Simulation summary

r²SCAN gives a Zn atom (bonded to 4 O; 3.38 Å from the defect) at an O vacancy holding one H (charge +1; as H on metal; the missing O was bonded to 1 In, 2 Ga and 1 Zn; nearest metals Ga at 1.7 Å, In at 2.5 Å, Ga at 2.6 Å, Zn at 2.7 Å and Ga at 3.4 Å) in amorphous InGaZnO4 of low density (5.53 g/cm³) (remark: such values missed their lab check; a learned potential made the glass) a quadrupole coupling C_Q of ⁶⁷Zn of -22.6 MHz and a field-gradient asymmetry η of 0.68.